r2SCAN+rVV10 run on I/ZrN(100) with 2.4 I atoms nm⁻² adsorbed on the originally clean surface, reaction HI(g) → I(surface) + 1/2 H2(g), 0.84 nm² cell (remark: not checked against measurements) finished: integral reaction energy at this coverage, averaged from zero coverage = -2.65 eV
RPBE//r2SCAN+rVV10 run on I/InP(110) with 1.4 I atoms nm⁻² adsorbed on the originally clean surface, reaction 1/2 I2(g) → I(surface), 1.47 nm² cell (remark: r2SCAN+rVV10 missed its lab check on metals) finished: integral reaction energy at this coverage, averaged from zero coverage = -0.71 eV
RPA@PBEsol//r2SCAN+rVV10 run on Ge(100)-(2×1), with one H on each dimer atom, after replacing 3.1 H per nm² by F, reaction H(surface) + HF(g) → F(surface) + H2(g), 1.28 nm² cell (remark: r2SCAN+rVV10 missed its lab check on metals) finished: integral reaction energy at this coverage, averaged from zero coverage = -0.31 eV
rev-vdW-DF2//r2SCAN+rVV10 run on OH/H-terminated GaN(10-10) (OH on every top Ga, H on every top N) with 4.1 OH nm⁻² exchanged for Cl, reaction OH(surface) + 1/2 Cl2(g) → Cl(surface) + 1/2 O2(g) + 1/2 H2(g), 0.99 nm² cell (remark: not checked against measurements) finished: integral reaction energy at this coverage, averaged from zero coverage = 1.09 eV
rev-vdW-DF2//r2SCAN+rVV10 run on clean Ru(10-10) surface after uptake of 2.2 Br atoms/nm², reaction Br(g) → Br(surface), 0.92 nm² cell (remark: r2SCAN+rVV10 missed its lab check; its electronic state is in doubt; r2SCAN+rVV10's magnetism here may be an artefact) finished: integral reaction energy at this coverage, averaged from zero coverage = -3.75 eV
rev-vdW-DF2//r2SCAN+rVV10 run on clean Ir(111) surface after uptake of 5.2 O atoms/nm², reaction O(g) → O(surface), 0.76 nm² cell (remark: r2SCAN+rVV10 missed its lab check) finished: integral reaction energy at this coverage, averaged from zero coverage = -4.90 eV